DFT results

1. Tb2Se3 (terbium(III) selenide) (space group Pnma): Boltzmann equation in the hybrid HSE06 wave-like tunneling fraction of κL at 300 K from the Boltzmann transport equation with HSE06 9.03 %, ratio of κL along the most conductive direction to that along the least conductive at 300 K (Boltzmann transport, HSE06) 1.55, κL along the lowest-κL direction (HSE06, 300 K) 1.80 W/(m K), mean ratio of phonon linewidth to phonon frequency at 300 K from the Boltzmann equation with HSE06 force constants 1.40 %, HSE06-BTE ⟨κl⟩ at 300 K 2.16 W/(m K)
2. TbGaO3 (space group Pnma): Boltzmann equation in the hybrid HSE06 wave-like tunneling fraction of κL at 300 K from the Boltzmann transport equation with HSE06 7.77 %, ratio of κL along the most conductive direction to that along the least conductive at 300 K (Boltzmann transport, HSE06) 1.13, LTC in the most thermally resistive direction at 300 K from the phonon Boltzmann equation at the HSE06 level 6.18 W/(m K), mean ratio of phonon linewidth to phonon frequency at 300 K from the Boltzmann equation with HSE06 force constants 2.33 %, average lattice thermal conductivity at 300 K (HSE06) 6.69 W/(m K)
3. AgZnInTe3 (space group Cm): Boltzmann equation in the hybrid HSE06 wave-like tunneling fraction of κL at 300 K from the Boltzmann transport equation with HSE06 2.07 %, ratio of κL along the most conductive direction to that along the least conductive at 300 K (Boltzmann transport, HSE06) 1.25, LTC in the most thermally resistive direction at 300 K from the phonon Boltzmann equation at the HSE06 level 2.63 W/(m K), mean ratio of phonon linewidth to phonon frequency at 300 K from the Boltzmann equation with HSE06 force constants 2.31 %, HSE06-BTE ⟨κl⟩ at 300 K 2.94 W/(m K), κl,avg (HSE06, T = 300 K, grain size 20 nm) 0.878 W/(m K)
4. stannite-type copper zinc germanium sulfide: Boltzmann equation in the hybrid HSE06 wave-like tunneling fraction of κL at 300 K from the Boltzmann transport equation with HSE06 2.01 %, ratio of κL along the most conductive direction to that along the least conductive at 300 K (Boltzmann transport, HSE06) 1.13, LTC in the most thermally resistive direction at 300 K from the phonon Boltzmann equation at the HSE06 level 7.38 W/(m K), mean ratio of phonon linewidth to phonon frequency at 300 K from the Boltzmann equation with HSE06 force constants 2.94 %, average lattice thermal conductivity at 300 K (HSE06) 8.02 W/(m K)